{"formula": "m-HfO₂ (P21/c)", "case": "in-plane lattice fixed to the polar phase's (001) plane at +1% biaxial strain, most stable orientation of this phase", "xc": "DFT-LDA", "remark": "not checked against measurements", "relative energy (polar Pca2_1 film = 0) [meV per formula unit]": -49.4}
{"formula": "amorphous Ga-Zn oxide (Ga:Zn = 5:1)", "case": "Ga atom (bonded to 4 O at 1.79 to 1.98 Å), defect-free, quenched sample 1", "xc": "HSE06 on r²SCAN geometries", "remark": "such values missed their lab check; a learned potential made the glass", "⁷¹Ga quadrupolar coupling constant C_Q [MHz]": 27.9}
{"formula": "NiAl (nickel monoaluminide)", "sg": "No. 221", "case": "step along [010] on the Al-ended (100) surface, stepped (501) surface, terraces 14.3 Å across, non-reconstructed one-layer step, edge termination of second-lowest PBEsol formation energy with chemical potentials halfway between their limits, most undercoordinated atom Al (6 neighbors), Al-enriched by 0.5 atoms per repeat length compared with bulk and terraces", "xc": "DFT (PBEsol)", "remark": "such dipoles came out smaller than the few measured ones", "step dipole per period along the edge (positive values lower the work function) [D]": -0.070}
{"formula": "amorphous SiO₂ surface with an OH density of 4.1 nm⁻²", "case": "(diethylamino)trimethylsilane adsorbed, A = 1.45 nm² per cell", "xc": "r²SCAN+rVV10", "remark": "one patch of a glass that a learned potential made; the slab has a lower form", "d_min(N_molecule–H_surface) [angstrom]": 1.59, "maximum adsorption-induced Si–N bond stretching in the molecule [%]": 4, "net Bader charge on the adsorbed molecule [e]": 0.13}
{"formula": "fluorine-terminated TiN(111) with fluorine on every site that the next nitrogen layer would occupy", "case": "reaction F* + H2 → H* + HF, A = 0.93 nm² per cell", "xc": "r²SCAN+rVV10", "H–F separation at the saddle point for the bond that forms [angstrom]": 1.21, "H–Ti separation at the saddle point for the bond that forms [angstrom]": 2.00, "interatomic H–H distance at the TS for a bond that breaks [angstrom]": 0.93, "F-Ti interatomic distance at the TS geometry (min. of 3 bonds broken in the reaction) [angstrom]": 2.04, "longest of the 3 scissile F–Ti bond lengths in the TS geometry [angstrom]": 3.10, "lower bound for the imaginary normal-mode frequency of the first-order saddle point [cm-1]": 404}
{"formula": "amorphous Si₂N₂O with one added Cu atom", "case": "averaged over cells with only the lowest-energy site of each counted", "xc": "r²SCAN+rVV10 on r²SCAN geometries", "remark": "not checked against measurements; a learned potential made the glass; the guest binds to a flaw of the glass in some cells", "(+/-) defect level above the top of the valence band [eV]": 1.95}
{"formula": "hydrogenated amorphous silicon carbonitride (a-SiCN:H, 39 at.% H, Si₃₆N₂₂C₂₈H₅₄ cell)", "case": "reaction Si-H + HBr → Si-Br + H2 of one molecule with one Si-H bond, at one 1.5 Å bond picked as typical, with the attacked Si bonded to 1 H, 1 N and 2 C, and the leaving H to 1 Si, in the product", "xc": "r²SCAN+rVV10", "remark": "the glass is a bond-switching model", "interatomic distance from the attacked Si center to the Br of the reacting molecule [angstrom]": 2.31}
{"formula": "amorphous InGaZnO4 of low density (4.75 g/cm³)", "case": "Ga atom (with a share of the trapped electrons; neighbours O at 1.87, 1.89 and 1.94 Å; nearest metal In at 2.95 Å; 1.7 Å from the defect) at an O vacancy (charge 0; the missing O was bonded to 1 In, 1 Ga and 1 Zn; nearest metals In at 1.7 Å, Ga at 1.7 Å, Zn at 2.4 Å, Ga at 3.0 Å and Zn at 3.7 Å)", "xc": "HSE06 on r²SCAN geometries", "remark": "such values missed their lab check; a learned potential made the glass", "⁷¹Ga quadrupolar coupling constant C_Q [MHz]": 16.9, "electric field gradient asymmetry parameter": 0.68}
{"formula": "GaN (0001) face bearing H₂O on one in four first-layer Ga atoms and OH on all the others, once F has displaced 5.7 OH/nm²", "case": "reaction OH(surface) + 1/2 F2(g) → F(surface) + 1/2 O2(g) + 1/2 H2(g), surface area of 1.05 nm² per cell", "xc": "HSE06//r²SCAN+rVV10", "remark": "not checked against measurements; the polar slab has an unscreened field; the starting surface has a lower form", "mean reaction energy between zero coverage and this coverage [eV]": -0.60}
{"formula": "sinoite (disilicon dinitride oxide)", "case": "C_N-V_O associate, charge 0, spin 1/2, about C1 symmetry, nucleus: Si with 3 N at 1.74 to 1.76 Å, 3.9 Å from the atom with the most spin", "xc": "PBEsol on HSE06 geometries", "remark": "the isotropic part lacks core polarization", "Si-29 contact hyperfine constant [MHz]": -35.6, "anisotropic part b of the silicon-29 hyperfine interaction (where A∥ = a + 2b) [MHz]": -2.95}
{"formula": "α-aluminum(III) oxide", "case": "Ge_Al-Oᵢ associate, charge -1, atom: Al with 7 O at 1.85 to 2.20 Å, 2.1 Å from the defect", "xc": "PBEsol ΔSCF on r²SCAN geometries", "remark": "such values missed their lab check, which had only other elements", "Al 2p XPS chemical shift relative to the defect-free host [eV]": -0.12}
{"formula": "two H at a single O vacancy site in amorphous In Ga Zn oxide with In, Ga and Zn in the atomic ratio 5:1:3", "xc": "HSE06 (relaxed in HSE06)", "remark": "a learned potential made the glass; not checked against measurements", "site-to-site standard deviation of the lowest H hopping barrier, metal-to-metal hops, q = 0 [eV]": 0.61}
{"formula": "Pt(111) with a terrace F density of 0.9 per nm²", "case": "etch step *PtF + *F → PtF2(g) (the Pt is an adatom, and takes F from the terrace), surface area of 1.07 nm² per cell", "xc": "RPBE//r²SCAN+rVV10", "remark": "not checked against measurements; its electronic state is in doubt; the product is barely a minimum", "energy of reaction to the adsorbed products, desorption energy not included [eV]": 0.10}
{"formula": "Mo(111) with adsorbed MoO₂I₂", "xc": "optB88-vdW//rev-vdW-DF2", "remark": "the same calculation in rev-vdW-DF2 missed its lab check; a bond is so stretched that an adsorbate may be little more than its pieces; some starts fell apart, so it may be short-lived", "adsorbate binding energy (negative = attractive) [eV]": -7.18, "formation energy referenced to solid Mo and gas-phase HI, H₂O and H₂ [eV]": -8.09}
{"formula": "monoclinic zirconium(IV) oxide", "case": "Fᵢ-Hᵢ associate, charge +1, spin 1/2, about C1 symmetry, nucleus: Zr with 7 O at 2.05 to 2.28 Å, 4.29 Å from the atom with the most spin", "xc": "PBEsol on HSE06 geometries", "remark": "the isotropic part lacks core polarization", "b(⁹¹Zr) (axial hf coupling, A∥ = a + 2b) [MHz]": -3.65}
{"formula": "amorphous Si₄₀O₄₀N₁₈C₁₀H₁₄ cell representing SiOCN with 11 at.% H", "case": "one NO molecule, at one cell's bottleneck, in a ring of 9 Si, 2 C, 4 N and 3 O atoms, centred 1.96 Å from the nearest atom of the undisturbed glass, closest contact N to H 2.33 Å", "xc": "r²SCAN on r²SCAN+rVV10 geometries", "remark": "not checked against measurements; the glass is a bond-switching model; the search can miss sites where the gas takes an electron or reacts", "permeation barrier (highest point on the lowest-barrier path through the glass, relative to the free gas) [eV]": 1.01, "activation energy for diffusion, from the most stable site to the top of the easiest path through the glass [eV]": 1.18}
{"formula": "Si (elemental silicon)", "sg": "No. 227", "case": "ordered alloy with Mg on 1 of 16 Si sites, cell formula Si₁₅Mg, SG F4̄3m, charge 0, tensile axis [111], other σij = 0", "xc": "DFT (r2SCAN)", "bond length d of the most stretched Si–Si pair at a tensile strain of 0% [angstrom]": 2.383, "bond length d of the most stretched Si–Si pair at a tensile strain of 1% [angstrom]": 2.397, "bond length d of the most stretched Si–Si pair at a tensile strain of 2.5% [angstrom]": 2.420, "bond length d of the most stretched Si–Si pair at a tensile strain of 5% [angstrom]": 2.461, "bond length d of the most stretched Si–Si pair at a tensile strain of 7.5% [angstrom]": 2.513, "bond length d of the most stretched Si–Si pair at a tensile strain of 10% [angstrom]": 2.576}
{"formula": "Al/Co-terminated CoAl(110) with adsorbed SiO", "xc": "r²SCAN+rVV10//rev-vdW-DF2", "remark": "the same calculation in rev-vdW-DF2 missed its lab check; the slab's lower magnetic state isn't used", "adsorbate binding energy (negative = attractive) [eV]": -3.23, "formation energy relative to H₂O(g), SiH₄(g) and H₂(g) [eV]": -1.47}
{"formula": "H/Ru(0001) (1 ML, fcc hollow)", "case": "Zr atom (in C11H24N3Zr, which has no bond to the surface; bonded to 3 N and 5 C) of reacted ZrCp(NMe2)3 (turned into C11H24N3Zr (with H from the slab, with no bond to the surface)), coverage 0.99 × 10¹⁴ cm⁻²", "xc": "r²SCAN ΔSCF on r²SCAN+rVV10 geometries", "remark": "not checked against measurements; other products may be lower; a charge-transfer final state, so the main line may lie higher; less sure for a transition metal in a compound", "core-level Zr 3d5/2 binding-energy shift (relative to Zr bonded to 3 N and 5 C in gaseous ZrCp(NMe2)3, after adding the adsorbate-free surface's work function) [eV]": 0.80, "final-state (screening) part of the Zr 3d5/2 shift (relative to Zr bonded to 3 N and 5 C in gaseous ZrCp(NMe2)3, after adding the adsorbate-free surface's work function) [eV]": -2.02}
{"formula": "adsorbate-free cubic-phase TaN(100) with structural distortion", "case": "surface Ta atom (bonded to 5 N, and to Cl of the adsorbate; 0.7 Å below the adsorbate-free surface's top heavy atom; one of 2 alike) beside intact adsorbed MoO2Cl2, coverage 0.65 × 10¹⁴ cm⁻²", "xc": "r²SCAN ΔSCF on r²SCAN+rVV10 geometries", "remark": "its lab check passed, but had no case like this; the thin slab distorts; the surface is metastable, as it has a lower form; the slab is probably too thin, so it may be 0.4 eV off", "EB(Ta 4f7/2) − EB(substrate Ta 4f7/2) [eV]": 0.10, "Ta 4f7/2 BE shift from the substrate line (initial-state part only) [eV]": 0.00, "final-state contribution to the Ta 4f7/2 core-level shift relative to the substrate peak [eV]": 0.10}
{"formula": "bulk GaAs (F-43m) in which 3.12% of the arsenic sites are occupied by selenium (impurity density 6.9×10²⁰ cm⁻³)", "case": "non-SOC calculation, ordered array of neutral impurities, host at its undoped r2SCAN lattice constants", "xc": "LAK on r²SCAN geometries", "remark": "not checked against measurements", "v_doped/v_undoped (band velocity at the Fermi surface, supercell folding corrected)": 0.97, "Bloch spectral weight of the unfolded band at the Fermi level EF [%]": 85, "Se character of the band at the Fermi surface [%]": 4.2, "site-projected band weight at the Fermi surface (replaced atom, before doping) [%]": 1.2}
{"formula": "oxygen vacancy in 2:1:2 amorphous In-Ga-Zn oxide (In:Ga:Zn cation ratio)", "case": "161-atom model no. 4, EF = E_CBM, chemical potential from ½O₂", "xc": "hybrid DFT (HSE06)", "remark": "a learned potential made the glass; not checked against measurements; corrected for the glass's own relaxation", "E_f at the most stable site (q = +2) [eV]": 1.67}
{"formula": "Cl⁻ production by DEA to gas-phase Ti(GeH₃)Cl₃ with Ti(GeH₃)Cl₂ as the neutral fragment", "xc": "B2GP-PLYP-D3(BJ)//ωB97X-D3(BJ)", "remark": "not checked against measurements", "thermochemical onset at 0 K [eV]": 0.90}
{"formula": "CO₂/monolayer WSe₂, freestanding", "case": "intact molecule, surface coverage 0.66 nm^-2", "xc": "RPBE-D3//r²SCAN+rVV10", "remark": "not checked against measurements", "electronic adsorption energy ΔE_ads, exothermic negative [eV]": -0.19}
{"formula": "gaseous SnCl2(CO)⁺", "case": "doublet, cation of: carbonyldichlorotin", "xc": "ωB97X-D3(BJ)", "center–ligand internuclear distance R(Sn–Cl) [angstrom]": 2.266, "r(Sn-C) [angstrom]": 2.546, "∠C–Sn–Cl [deg]": 94, "Cl-Sn-Cl bond angle [deg]": 117}
{"formula": "Cu(111) with adsorbed SiI", "xc": "rev-vdW-DF2", "sum of net atomic Bader charges over the adsorbate [e]": 0.22, "change in work function due to adsorption of one adsorbate per 0.9 nm² [eV]": -0.09, "highest adsorbate normal-mode frequency (harmonic approximation) [cm-1]": 449}
{"formula": "gas-phase dissociative ionization e⁻ + Si(OH)(OEt)2 → Si(OEt)2⁺ + OH + 2 e⁻", "xc": "ωB97M-V//ωB97X-D3(BJ)", "remark": "not checked against measurements", "thermochemical onset at 0 K [eV]": 11.57}
{"formula": "4H-SiC", "sg": "P63mc", "case": "Co on Si's site, 4H polytype, hexagonal (h) Si site, charge -2, 3 unpaired electrons", "xc": "DFT (r2SCAN)", "off-centre shift of cobalt relative to the lattice site [angstrom]": 0.01}
{"formula": "O vacancy near the interface of amorphous Al₂O₃ on bixbyite In₂O₃(001)", "case": "site with 2 Al and 2 In neighbors in amorphous Al₂O₃, 0.1 Å away from interface 1", "xc": "HISS", "remark": "one site in one model; a nearby site is lower; a lower state of another sort isn't counted; includes a wider rearrangement of the stack; not converged with the cell's size; a lower structure may be missing; the same calculation in HSE06 missed its lab check", "effective electron correlation energy, U_eff, of the defect in charge state +1 [eV]": -0.43}
{"formula": "gaseous CH3CHOH", "xc": "ωB97M-V//ωB97X-D3(BJ)", "remark": "not checked against measurements; the ion is at best metastable", "electron affinity E(optimized neutral) − E(optimized anion) [eV]": -0.29}
{"formula": "two-atom system of uncharged Kr and W in free space", "case": "lowest state found, referenced to the free atoms", "xc": "scalar-relativistic MP2", "remark": "not checked against measurements; lacks spin-orbit coupling, which matters here", "interaction energy at a separation of 1.1 Å [eV]": 142.5, "interaction energy at a separation of 1.2 Å [eV]": 93.35, "interaction energy at a separation of 1.3 Å [eV]": 62.25, "interaction energy at a separation of 1.4 Å [eV]": 42.05, "interaction energy at a separation of 1.5 Å [eV]": 28.04, "interaction energy at a separation of 1.6 Å [eV]": 18.68}
{"formula": "free-standing rock-salt (Fm-3m) MgO(100) slab with 8 cation layers", "case": "εxx = εyy = -2%, clean slab", "xc": "one-shot HSE06 on r²SCAN+rVV10 orbitals and geometries", "remark": "this method missed its lab check; the k-mesh can miss a band edge", "average bulk-referenced IP of the two surfaces [eV]": 6.17}